Calculated properties

At the level of a mean-field microkinetic model on r2SCAN+rVV10//rev-vdW-DF2 (worse than guessing on published processes), thermal ALD of Co on Co(0001) from CoH(PF3)4, then CH3OH (doses: 10 Pa for 2 s then 100 Pa for 10 s, with 5 s purges) (remark: this model missed its lab check; saturation is unsure, as dense layers rebuild the surface; no growth of Co, with solid Co2P favoured; that may be false, as this functional puts deposition too far uphill; not yet steady) shows a net areal density of Co atoms added per cycle at 200 °C of 0.10 atoms/nm².

At the level of a mean-field microkinetic model on rev-vdW-DF2 (worse than guessing on published processes), thermal ALD of CoSi2 on Co/Si-terminated CoSi2(110) from Co(iPr-amd)2, then SiH4, then H2 (doses: 10 Pa for 2 s then 100 Pa for 10 s then 100 Pa for 10 s, with 5 s purges, iPr-amd: N,N'-diisopropylacetamidinate) (remark: this model missed its lab check; the precursor already loosens a ligand as it lands; the model has no sink for the precursor's carbon, so any that stays limits growth; self-limited growth) shows a net areal density of Co atoms added per cycle at 400 °C of 0.97 atoms/nm² and a net areal density of Si atoms added per cycle at 400 °C of 1.9 atoms/nm².